Within PBE+D3(BJ), NbSSe (P-6m2) is found to have a lattice constant a of 3.360 Å and a lattice constant c of 12.22 Å.